Simulation summary

SevenNet-l3i5 (machine-learned potential) run on Sr4Ga6O12S (I-43m) finished: longitudinal speed of sound in a polycrystal = 5.338 km/s, transverse speed of sound in a polycrystal = 2.435 km/s, elastic Debye temperature = 306.0 K
PET-OMat-S (machine-learned potential) run on CoIr₃ intermetallic (Pm3̄m) finished: longitudinal speed of sound in a polycrystal = 5.060 km/s, transverse speed of sound in a polycrystal = 2.947 km/s, elastic Debye temperature = 407.3 K
PET-MAD-S 1.6 (machine-learned potential) run on Hf₆InBi intermetallic (Pm3̄) finished: longitudinal speed of sound in a polycrystal = 3.495 km/s, transverse speed of sound in a polycrystal = 1.831 km/s, elastic Debye temperature = 217.5 K
PBEsol run on Ca₂MgCo₂ intermetallic (Immm), constrained to the Ca₂MgRh₂ lattice finished: longitudinal speed of sound in a polycrystal = 4.546 km/s, transverse speed of sound in a polycrystal = 2.667 km/s, elastic Debye temperature = 320.1 K